First-principles data

r2SCAN predicts that N_O–v_O in beta-gallia (C2/m) (at O sites with 4 Ga neighbors (average 2.01 Å) and 4 Ga neighbors (average 2.01 Å), spin moment 1 μB in the +2 charge state and 0 μB in the +1 charge state, with the +2 charge state in a metastable structure) (remark: from an extrapolated curve; such barriers missed their lab check, and real ones can be far lower) has a Marcus barrier for conduction-band electron capture by the +2 charge state of 0.49 eV.
PBEsol ΔSCF on r2SCAN+rVV10 geometries gives an F atom (bonded to Hf of the surface) of reacted SF4 (split into F3S (with no bond to the surface) and F (on Hf)) on surface-fluorinated (-111)-oriented monoclinic HfO2 (fluorine areal density 18.3 nm⁻²) (surface coverage 0.76 nm⁻²) (remark: its lab check passed, but had no case like this; the surface is metastable, as it has a lower form; other products may be lower) a F 1s core ionization energy (relative to the vacuum level of the surface with no adsorbate, calibrated using one experimental peak) of 691.43 eV.
r2SCAN+rVV10 gives the reaction Si-O + HBr → Si-Br + H-O of one molecule with one Si-O bond in amorphous SiOCN network in which 11% of the atoms are hydrogen (simulation cell Si40O40N18C10H14) (for one representative 1.62 Å Si–O bond, attacked Si coordinated by 3 O and 1 N, leaving O by 2 Si, Si–O–Si angle 120°) (remark: not checked against measurements; the glass is a bond-switching model) a pre-reactive complex energy relative to the separated reactants (free molecule and empty glass) of -0.47 eV.
LAK on r2SCAN geometries gives an In atom (bonded to 6 O; 3.85 Å from the defect) at an O vacancy (charge +2; the missing O was bonded to 4 In; nearest metals In at 2.3 Å, In at 2.4 Å, In at 2.6 Å, In at 2.7 Å and Ga at 3.3 Å) in amorphous InGaZnO_x (In/Ga/Zn molar ratio 3/2/1) (remark: such values missed their lab check, which had only other elements; a learned potential made the glass; the structure isn't a minimum in HSE06) a ¹¹⁵In nuclear quadrupole coupling constant (C_Q) of -306 MHz.
r2SCAN+rVV10 predicts that the band of the free N-H stretch of hydrogen-bonded NH2 bonded to Si (the higher in wavenumber of 2 such; one mode per cell) at the reacting site after the step N-HfCl(NH2)2* + NH3 → N-Hf(NH2)3* + HCl (earlier: HfCl4 binds at N-H and loses Cl as HCl, then NH3 replaces the grafted group's Cl with NH2, releasing HCl (twice)) on (0001) surface of β-Si3N4 bearing 6.0 NH2 and 6.0 NH per square nanometer (1.5 nm² per periodic cell) (remark: such values missed their lab check in r2SCAN+rVV10; the product may have lower forms) has a harmonic wavenumber of 3559 cm^-1 and a ν̃_harm with H replaced by ²H of 2610 cm^-1.
r2SCAN gives the point defect W_Si in trimolybdenum silicide (Pm-3n) (chemical potentials bounded by the elemental phases or spontaneous vacancy formation, competing compounds not considered) (remark: not checked against measurements) a solution energy of W under Mo-rich conditions, relative to bulk W of 1.07 eV and a solution energy of W under Si-rich conditions, relative to bulk W of 2.39 eV.
optB88-vdW on rev-vdW-DF2 geometries predicts that an ordered monolayer of the amine C4H11N (R-NH2 → RNH2*, R = butyl) on clean aluminum (111) surface (remark: this kind of calculation missed its lab check) has a grafting density σ with minimum energy per molecule (σ = 3.63, 4.15 or 4.84) of 3.63 molecules/nm².
optB88-vdW//rev-vdW-DF2 predicts that H2 adsorbed on O-precovered (22.3 nm⁻²) Al-terminated RuAl(100) (slab cell with a surface area of 1.07 nm²) (remark: the same calculation in rev-vdW-DF2 missed its lab check on clean surfaces; the surface itself rearranges; may include a further rebuilding of the surface) has an E_ads (negative if bound) of -0.08 eV and an E_ads − E_ads(clean surface), positive if weaker of -0.02 eV.
RPBE//rev-vdW-DF2 predicts that the formation of solid tungsten from WBr5(g) and 5/4 SiH4(g) with release of 5/4 SiBr4(g) and 5/2 H2(g) (remark: this method missed its lab check, putting depositions too far uphill) has an electronic energy of reaction of -2.53 eV, a reaction free energy at 200 °C with each gas at 1 bar of -3.25 eV, a reaction free energy at 300 °C with each gas at 1 bar of -3.38 eV and a reaction free energy at 400 °C with each gas at 1 bar of -3.52 eV.
r2SCAN predicts that one impact of a neutral 25 eV Ar atom on α-quartz SiO2(0001) with 9.7 geminal silanols per nm² after 9.7 OH per nm² were exchanged for Cl (normal incidence, aimed 0.1 Å from the highest Si atom, on a line passing 1.31 Å from an Cl 1.5 Å above the top and 0.10 Å from an Si at the top, slab at 0 K, at the moment of greatest force on the projectile) (remark: not checked against measurements; one trajectory, not a mean) has an E_pot relative to the resting slab plus the isolated projectile of 7.67 eV.
r2SCAN predicts that an O atom (bonded to 1 In, 1 Ga and 2 Zn at 1.92 to 2.22 Å) in amorphous InGaZnO_x (In/Ga/Zn molar ratio 1/4/1) (sample 3, generated by quenching, no defect introduced) (remark: such values missed their lab check; a learned potential made the glass; the sign means little, as η is near 1) has a ¹⁷O NMR quadrupolar coupling parameter C_Q of 1.96 MHz and a quadrupolar asymmetry of 0.93.
r2SCAN predicts that gallium(III) antimonide (F-43m) (stretched along [111] with all other stress components relaxed to a constant 2 GPa hydrostatic tension, stress and strain in excess of their hydrostatic values) has a deformation enthalpy at 13.8% elongation of 123.1 meV per atom, a deformation enthalpy at 15% elongation of 140.2 meV per atom, a deformation enthalpy at 15.6% elongation of 148.6 meV per atom, a deformation enthalpy at 16.2% elongation of 157.0 meV per atom and a deformation enthalpy at 17.5% elongation of 173.0 meV per atom.